Computed values

## rock-salt InN (001), 11.6 Å film
DFT-PBE results
remark: doubtful: it includes the strain energy of another functional's geometry
surface energy: 0.70 J/m2